Simulation summary

Task: estimate the MACE-MPA-0 (machine-learned potential) result for Sn2HfO4 (P42/mbc).
Answer: elastic constant C44 20.54 GPa and Poisson's ratio (Hill average) 0.360

Task: estimate the EAM (force field) result for Co8Ni (I4/mmm).
Answer: elastic constant C44 102.1 GPa, Poisson's ratio (Hill average) 0.340, longitudinal speed of sound in a polycrystal 5.459 km/s, transverse speed of sound in a polycrystal 2.686 km/s and elastic Debye temperature 402.1 K

Q: What does SevenNet-l3i5 (machine-learned potential) give for Co2Pd3Ni2 (R3m)?
A: The elastic constant C44 is 54.47 GPa, the Poisson's ratio (Hill average) is 0.347, the longitudinal speed of sound in a polycrystal is 5.256 km/s, the transverse speed of sound in a polycrystal is 2.543 km/s and the elastic Debye temperature is 361.0 K.

Q: What does MACE-MPA-0 (machine-learned potential) give for MnFe2PtCo2 (P4mm)?
A: The elastic constant C44 is 127.7 GPa, the highest zone-centre vibration of the computed cell is 255.9 cm⁻¹, the Poisson's ratio (Hill average) is 0.340, the longitudinal speed of sound in a polycrystal is 5.250 km/s, the transverse speed of sound in a polycrystal is 2.585 km/s and the elastic Debye temperature is 370.9 K.